DFT results

α-calcium fluoride, Taᵢ migration, path: the lowest for long-range travel, charge +2 / GGA-PBEsol (remark: the supercell may bias an open shell's anisotropy; not checked against measurements) / lowest principal component of the activation elastic dipole tensor, transition state minus the orientation average of the ground state (positive if the crystal expands) 1.9 eV / intermediate principal value of the saddle-point elastic dipole tensor relative to the orientation-averaged ground state (positive = expansive) 7.5 eV / maximum eigenvalue of the elastic dipole difference P_saddle − ⟨P_gs⟩, with ⟨ ⟩ the average over orientations (positive = expansive) 11.9 eV
calcium and silicon co-doped Al₀.₆₇Sc₀.₃₃N, rocksalt phase, at 2.08% and 2.08% of the cation sites, respectively, stress-free, Al₃₀Sc₁₆SiCaN₄₈ SQS supercell, one configuration / HSE06 on r2SCAN+rVV10 geometries (remark: not checked against measurements) / valence-band maximum relative to that of the wurtzite phase, aligned at the anions 1.23 eV / conduction band minimum relative to that of the wurtzite phase, anion-aligned -1.07 eV
rutile titanium dioxide [P4₂/mnm], substitutional fluorine impurity at the oxygen site next to a substitutional aluminum impurity at the titanium site, charge +1, spin 1/2, about C1 symmetry, nucleus: O with 3 Ti at 1.90 to 2.01 Å, 2.79 Å from the atom with the most spin, mean of 2 alike / DD-PBE0 on HSE06 geometries / ¹⁷O isotropic hyperfine coupling constant -4.13 MHz / ¹⁷O dipolar hyperfine coupling T (A∥ = a_iso + 2T) -4.48 MHz / e²qQ/h for ¹⁷O 1.44 MHz / net spin within the atom's Voronoi cell 0.025 electrons
the reaction Ni(PF3)4* → Ni(PF3)3* + PF3* on Al/Ni-terminated NiAl(110) precovered with 1.8 PF3 per nm², 1.64 nm² cell / harmonic transition-state theory on r2SCAN+rVV10//rev-vdW-DF2 (remark: the same calculation in rev-vdW-DF2 missed its lab check on clean surfaces' barriers; may be too fast, as any rise to the separated fragments isn't counted) / log10(k_f/s⁻¹) at 200 °C -2.2 / log10(k_f/s⁻¹) at 300 °C 0.7 / log10(k_f/s⁻¹) at 400 °C 2.7 / log10 of the reactive uptake coefficient at 300 °C, excluding site blocking by the layer -10.9
otherwise clean AlAs(110), reaction H* + H* → H2(g) (recombinative desorption) at two bonded surface atoms (Al-H and As-H), 1.36 nm² cell / transition-state theory on RPBE//r2SCAN+rVV10 (remark: r2SCAN+rVV10 missed its lab check on barriers; a higher saddle may lie on the way) / decadic logarithm of the unimolecular rate constant in s⁻¹ for barrier crossing at 400 °C 5.3 / decadic logarithm of the unimolecular rate constant in s⁻¹ for barrier crossing at 550 °C 6.7 / decadic logarithm of the unimolecular rate constant in s⁻¹ for barrier crossing at 700 °C 7.7
α-cristobalite SiO₂(101) slab with single (Q3) silanols at a coverage of 4.9 nm⁻², N atom (in C8H19MoN2S; bonded to C and Mo; one of 2 alike) of the adsorbed product of the step O-Mo(NtBu)2(NMe2)* + H2S → O-Mo(NtBu)2(SH)* + HNMe2 (earlier: Mo(NtBu)2(NMe2)2 binds at O-H and loses NMe2 as HNMe2), surface coverage 0.61 nm⁻² / PBEsol ΔSCF on r2SCAN+rVV10 geometries (remark: not checked against measurements; the product may have lower forms) / core-level N 1s binding-energy shift (relative to N bonded to C and Mo in gaseous Mo(NtBu)2(NMe2)2) 0.84 eV
Na adatom on Pt(111) / RPBE (remark: the same calculation in r2SCAN+rVV10 missed its lab check on metal adatoms) / adsorption energy referenced to the isolated gas-phase atom (negative if bound) -2.638 eV
reaction Ta(N(CH3)2)4(NH3)* → Ta(HN(CH3)2)(N(CH3)2)3(NH2)* on N-terminated ε-TaN(10-11) / harmonic transition-state theory on optB88-vdW//rev-vdW-DF2 (remark: the same calculation in rev-vdW-DF2 missed its lab check on barriers; a reactant or product has no intact minimum; further bonds break past the saddle) / log10(k_f/s⁻¹) at 200 °C 4.7 / log10(k_f/s⁻¹) at 300 °C 6.0 / log10(k_f/s⁻¹) at 400 °C 6.9
amorphous ZrO2, reaction Zr-O + H2S → Zr-SH + H-O of one molecule with one Zr-O bond, at one 2.04 Å bond picked as typical, with the attacked Zr bonded to 6 O, and the leaving O to 3 Zr at angles of 106° and 142° to the bond / transition-state theory on r2SCAN+rVV10 (remark: not checked against measurements; a learned potential made the glass; other bonds change too; the attacked bond doesn't fully break; no tunnelling or back reaction) / log₁₀ A (pre-exponential factor A in s⁻¹, with zero-point correction, 25 °C) 14.3 / log₁₀ A (pre-exponential factor A in s⁻¹, with zero-point correction, 400 °C) 13.6 / log₁₀ A (pre-exponential factor A in s⁻¹, with zero-point correction, 900 °C) 13.4
amorphous Ga-Zn oxide (Ga:Zn = 2:1), O atom (neighbours Ga at 1.80 Å (which has 4 O), Ga at 1.81 Å (4 O), Zn at 1.94 Å (4 O); 2.79 Å from the defect) at an O vacancy (charge +2; the missing O was bonded to 2 Ga and 1 Zn; nearest metals Zn at 2.2 Å, Ga at 2.7 Å, Ga at 3.3 Å, Ga at 3.5 Å and Zn at 3.5 Å) / r2SCAN with a full core hole (remark: such values missed their lab check; a learned potential made the glass) / O K-edge XANES onset shift (same atom, with defect minus without) -0.14 eV / O K-edge XAS spectral centroid relative to that of the same atom in the absence of the defect 0.05 eV
SiO₂ (nitrided) on SiC (4H polytype, (11-20) plane), C atom (bonded to 1 C at 1.58 Å and 3 Si at 1.91 to 1.93 Å; bonded to the added C; 2.1 Å into the 4H-SiC from the interface) at C on Si's site (charge 0; 0.9 Å into the 4H-SiC from the interface) in a stack / r2SCAN ΔSCF on HSE06 geometries (remark: atoms' shifts narrowly missed their lab check; one small model of the interface) / E_B(C 1s) − ⟨E_B⟩(C 1s inside defect-free 4H-SiC) 0.61 eV
clean InAs(110), F atom (in F5W; bonded to W; F-W 1.89 Å) of the adsorbed product of the step WF6 → WF5* + F*, surface coverage 0.64 nm⁻² / r2SCAN+rVV10 (remark: the product may have lower forms) / vertical offset Δz from the highest non-H atom of the pre-adsorption surface 2.8 Å
InAlP₂ (P-4m2) with 6.25% of the P sites occupied by C (1.4×10²¹ cm⁻³), periodically doped ordered alloy, neutral impurities, r2SCAN cell parameters from before doping, excluding SOC / TASK on r2SCAN geometries (remark: not checked against measurements) / valence band maximum relative to the Fermi level 0.294 eV / ε_c − ε_F 2.835 eV
pristine (111) facet of Ir, ordered monolayer of the phosphonic acid C10H6F17O3P (R-PO(OH)2 → RPO3H* + ½ H2, R = 1H,1H,2H,2H-perfluorodecyl), coverage 2.62 molecules nm⁻², 1 per surface cell / rev-vdW-DF2 (remark: this kind of calculation missed its lab check) / molecular layer thickness, taken as the vertical distance from the uncoated surface's top atom to the layer's top atom, H not counted 12.6 Å
amorphous mixed oxide of indium, gallium and zinc in the atomic proportions 1:4:1, O atom (bonded to 1 In and 2 Ga; 2.98 Å from the defect) at an O vacancy (charge 0; the missing O was bonded to 1 In, 1 Ga and 1 Zn; nearest metals Ga at 1.5 Å, In at 1.6 Å, Zn at 2.2 Å, Ga at 3.3 Å and Ga at 3.6 Å) / LAK on r2SCAN geometries (remark: such values missed their lab check; a learned potential made the glass) / ¹⁷O C_Q 5.12 MHz
zircon (ZrSiO₄), substitutional vanadium impurity at the silicon site / HSE (remark: this method missed its lab check on levels) / free-to-bound emission linewidth at 300 K (electron capture in charge state +1) 0.79 eV
orthorhombic Sb2Se3 [Pnma], interstitial Ti / HSE (remark: this charge state isn't settled) / d_NN(Ti–Se) at q = +4 2.38 Å / d_NN(Ti–Se) at q = +3 2.45 Å / d_NN(Ti–Se) at q = +2 2.58 Å / d_NN(Ti–Se) at q = -1 2.38 Å
amorphous oxide of In and Zn in the atomic ratio 2:1, In atom (bonded to 6 O; 3.86 Å from the defect) at an O vacancy (charge 0; the missing O was bonded to 1 In and 3 Zn; nearest metals Zn at 1.9 Å, In at 2.2 Å, Zn at 2.3 Å, Zn at 2.3 Å and In at 3.3 Å) / HSE06 on r2SCAN geometries (remark: such values missed their lab check, which had only other elements; a learned potential made the glass; includes a lasting rearrangement of the glass) / ¹¹⁵In NMR quadrupolar coupling parameter C_Q 288 MHz
F/NH-terminated β-Si₃N₄(0001) (6.0 F/nm², 6.0 NH/nm²), etch step (*N)SiF3 + HF(g) + H2O(g) → *NH + H2O(g) + SiF4(g) (HF breaking the last Si-N back bond, with H2O as the proton's relay; once the site has reacted with 2 HF), simulation cell of 1.50 nm² / r2SCAN+rVV10 (remark: not checked against measurements) / co-adsorption energy of the two reactant molecules (negative if bound) -1.13 eV / relative energy of the separated products (separated reactants = 0) -0.77 eV / ΔE (separated reactants → adsorbed products) -1.61 eV / total desorption energy of the two gaseous products 0.84 eV
the reaction Co(tmeda)Cl2* → Co(CH3N(CH2)CH2CH2N(CH3)CH3)Cl2* + H* on Si-terminated CoSi2(111), tmeda: tetramethylethylenediamine / r2SCAN+rVV10//rev-vdW-DF2 (remark: this method puts whole depositions too far uphill) / energy change of the surface reaction, each species adsorbed on its own 0.46 eV
pristine copper (111) surface, one impact of a neutral 35 eV Ar atom, normal incidence, aimed at a point 0.1 Å from the middle of the widest gap between the top atoms, trajectory passing 1.36 Å and 1.47 Å from two topmost Cu atoms, slab at 0 K / r2SCAN molecular dynamics (remark: one trajectory, not a mean) / kinetic energy of the retained atoms at the end of the 537 fs run 5.16 eV / change in potential energy ΔU at the end of the trajectory, t = 537 fs 7.84 eV / energy lost to the surrounding solid (modeled as damping) by the end of the simulation at 537 fs 19.70 eV
fluorine substituting for oxygen in amorphous indium gallium oxide with In:Ga = 1:1, site-averaged / HSE06 (relaxed in HSE06) + transition-state theory with r2SCAN prefactors (remark: a learned potential made the glass; not checked against measurements; a lower hop is often missed; one hop doesn't show how mobile it is) / log10 of the F jump frequency per second via the lowest-barrier path, q = +1, at 100 °C -3.7 / log10 of the F jump frequency per second via the lowest-barrier path, q = +1, at 250 °C 1.0 / log10 of the F jump frequency per second via the lowest-barrier path, q = +1, at 400 °C 3.6
tetragonal strontium titanate [I4/mcm], substitutional sodium impurity at the strontium site next to a substitutional sodium impurity at the strontium site, charge -1, spin 1/2, about C1 symmetry, nucleus: Na with 8 O at 2.54 to 2.85 Å, part of the defect, 2.83 Å from the atom with the most spin / r2SCAN on HSE06 geometries (remark: this charge is never the stable one; some of the distortion may be the host's own) / ²³Na quadrupolar coupling constant C_Q 0.53 MHz / net spin within the atom's Voronoi cell -0.001 electrons
wurtzite aluminum nitride [P6₃mc], substitutional carbon impurity at the nitrogen site next to a substitutional beryllium impurity at the aluminum site, charge +1, spin 1/2, about Cs symmetry, nucleus: Al with 3 N at 1.86 to 1.88 Å and 1 C at 1.94 Å, 1.94 Å from the atom with the most spin / PBEsol on HSE06 geometries (remark: this charge is never the stable one) / quadrupole coupling constant C_Q(²⁷Al) 3.79 MHz / net spin within the atom's Voronoi cell 0.010 electrons